Calculated properties

Formula; Symmetry; System; Theory; Remark; Fermi contact hyperfine constant for ¹⁹F [MHz]; Anisotropic ¹⁹F hyperfine constant b (A∥ = a + 2b) [MHz]
θ-Al2O3; C2/m; F on O's site next to F on O's site, charge -1, spin 1/2, on the O site with 3 Al at a mean 1.83 Å and the O site with 3 Al at a mean 1.79 Å, about C1 symmetry, nucleus: F with 3 Al at 1.96 to 2.02 Å and 1 F at 2.14 Å, part of the defect, 1.98 Å from the atom with the most spin; HSE06 hybrid DFT; in a test radical the isotropic part was over 25% off the all-electron value; 171; 22.7
monoclinic HfO₂; P2₁/c; defect pair of a F substitutional on O and a Ti substitutional on Hf, charge -1, spin 1, on the O site with 3 Hf at a mean 2.08 Å, about C1 symmetry, nucleus: F with 2 Hf at 2.10 to 2.22 Å and 1 Ti at 2.22 Å, part of the defect, 2.22 Å from the atom with the most spin; r²SCAN on HSE06 geometries; in a test radical the isotropic part was over 25% off the all-electron value; 12.3; 5.41